First-principles data

Crystal	Space group	System	Theory	Remark	Highest Γ-point phonon frequency [1/cm]
intermetallic Al₃Ni₂	Immm	-1% (100) biaxial strain	DFT-r2SCAN	without LO-TO splitting	390
chromium diboride	P6₃/mmc	-	DFT-PBEsol	without LO-TO splitting	1063
In₂Ni₂Te (indium nickel telluride)	P-6m2	-	DFT-PBEsol	without LO-TO splitting	290
K₂CuIrH₆ (potassium copper iridium hydride)	P-3m1	+0.5% (0001) biaxial strain	vdW-DF-cx	without LO-TO splitting	1933
Cu₂ZrP₂ (copper zirconium phosphide)	P-3m1	uniaxial strain ∥ [0001]: +1.5%	DFT-r2SCAN	without LO-TO splitting	343
intermetallic Rh₃NiGa₂	P-3m1	applied [0001]–[11-20] shear of +0.75%	PET-OMat-S (machine-learned potential)	without LO-TO splitting	233
intermetallic WPt₂Cu	P4/mmm	-0.75% (100) biaxial strain	PET-OMAD-S (machine-learned potential)	without LO-TO splitting	218
In3Al2P5	R3m	-	DFT-PBEsol	without LO-TO splitting	439
Al₅P₄Sb	R3m	-	DFT-PBEsol	without LO-TO splitting	442
Na₂Ga₂OSe₃	C2	uniaxial strain ∥ [010]: +1%	DFT-PBEsol	without LO-TO splitting	603
distrontium cuprate	Immm	uniaxial strain ∥ [001]: +1%	DFT-r2SCAN	without LO-TO splitting	532
LaInS₂ (lanthanum indium sulfide)	Pmma	-	DFT-HSE06	without LO-TO splitting	221
intermetallic NiCo₂Sn₂	P3m1	-	PET-OMat-S (machine-learned potential)	without LO-TO splitting	283
tungsten dioxide	Fm-3m	-0.5% (001) biaxial strain	DFT-HSE06	without LO-TO splitting	578
cobalt digermanide	Cmce	under biaxial strain of +1.5% in the (001) plane, other dimensions fixed	DFT-r2SCAN	without LO-TO splitting	275
intermetallic IrPtSn₄	P4/mmm	+1.6% (001) biaxial strain	DFT-r2SCAN	without LO-TO splitting	193